Calculated properties

When EuMgHg10Se4S8 in P1 is calculated with r2SCAN+rVV10, the bulk modulus is 35 GPa.
When copper metasilicate (CuSiO3) in #51 is calculated with r2SCAN+U+rVV10, the bulk modulus is 64 GPa.
When Y2Co3Ni in #166 is calculated with r2SCAN, the bulk modulus is 112 GPa.
When Ba8Sr8Ca7GdMo8O47N in #1 is calculated with r2SCAN, the bulk modulus is 122 GPa.